amorphous In-Ga-Zn oxide (In:Ga:Zn = 1:3:6), O atom (bonded to 2 In, 1 Ga and 1 Zn; 2.81 Å from the defect) at interstitial H (charge -1; as H on metal; nearest metals Zn at 1.7 Å, In at 1.8 Å, In at 2.7 Å, Zn at 3.3 Å and In at 3.4 Å) / r²SCAN (remark: not checked against measurements; a learned potential made the glass; usually not the lowest form at this charge; without the cell's charged background, about 0.2 eV higher per unit of positive charge; with the core hole its sign may differ) / initial-state O 1s core-level binding energy shift relative to the O average in the defect-free film: -0.57 eV / defect-induced initial-state shift in the O 1s binding energy of the same atom: -0.05 eV
amorphous Ga2O3 (a-Ga2O3), O atom (bonded to 3 Ga at 1.85 to 1.95 Å), sample 2, generated by quenching, no defect introduced / r2SCAN with semicore states (remark: such values missed their lab check; a learned potential made the glass) / ¹⁷O quadrupole coupling constant (C_Q): 4.47 MHz